We ran dielectric-dependent PBE0 on the a-Hf0.7Sn0.3O2/4H-SiC insulator-semiconductor interface (remark: a learned potential made the glass) and found that its calculated insulator band gap is 4.969 eV.
When the WTeSe/PdSe2 vdW heterojunction is calculated with r2SCAN+rVV10 with HSE06 band edges, the conduction band step from the bottom layer to the top layer is -0.243 eV.
When the Al0.0625Ga0.9375As0.5Sb0.5/In0.75Al0.25As0.4375P0.5625 heterojunction, strained to InP (001) is calculated with HSE06+SOC, the conduction band step from the first layer to the second layer is -0.114 eV, the valence band step from the second layer to the first layer is 0.706 eV, the calculated band gap of the first layer is 0.824 eV and the calculated band gap of the second layer is 1.415 eV.
When CuAu(101) on MoO3(100) (molybdite structure) is calculated with r2SCAN+rVV10 with HSE06 band edges, the n-type Schottky barrier is 0.39 eV.